First-principles data

| compound | symmetry | system | functional | remark | energy of formation for net charge +3 with the electron chemical potential at the VBM [eV] | energy of formation for net charge +2 with the electron chemical potential at the VBM [eV] |
|---|---|---|---|---|---|---|
| InN | F-43m | In vacancy, in equilibrium with the phases into which the crystal would decompose | r2SCAN with HSE06 band edges | further charges may be stable | 3.65 | 3.49 |